Calculated properties

Ga<sub>6</sub>ZnCa (space group P4/mmm) by PET-OMat-S (machine-learned potential) → energy of formation -0.13 eV/atom
WTi3N4 (space group Cmm2) by DFT (PBEsol) → bulk modulus 310 GPa
In2Al3As5 (space group I-4m2), at 4 GPa by hybrid DFT (HSE06) (remark: without LO-TO splitting) → top optical phonon 397 cm-1
VCa<sub>5</sub>O<sub>6</sub> (space group C2/m) by hybrid DFT (HSE06) (remark: not the ground state; without LO-TO splitting) → top optical phonon 496 cm-1
Hg<sub>2</sub>Mg<sub>4</sub>Se<sub>4</sub>TeS (space group Cm) by DFT (PBEsol) (remark: doubtful) → mean electronic relative permittivity 6.956, long-wavelength refractive index (mean over directions) 2.637
wurtzite ZnO, applied [1-100]–[11-20] shear of +3% by mTASK → computed smallest direct gap 2.100 eV; vs measured: unstrained ZnO (adamantine, P63mc): band gap = 3.3 eV (300 K)
Cd<sub>2</sub>ZnSSe<sub>2</sub> (space group P3m1) by DFT (LDA) → volume 19.6 Å³/atom
Zn4S3Te (space group R3m) by PET-OMAD-S (machine-learned potential) → volume 21.3 Å³/atom
SnPb3Cl8 (space group Cm) by DFT (PBEsol) → volume 28.6 Å³/atom
In<sub>2</sub>AuAgS<sub>4</sub> (space group I-4) by hybrid DFT (HSE06) → density 5.614 g/cm³, mean distance to the nearest neighbour 2.498 Å, lattice constant a 5.862 Å, lattice constant c 11.41 Å, mean distance from the Au site to its 4 nearest neighbours 2.535 Å
K<sub>4</sub>Br<sub>2</sub>IClF<sub>4</sub> (space group Amm2) by DFT (LDA) → energy of formation -2.19 eV/atom
Mg<sub>2</sub>CaAs<sub>2</sub>O<sub>8</sub> (space group P-3) by optPBE-vdW → volume 15.2 Å³/atom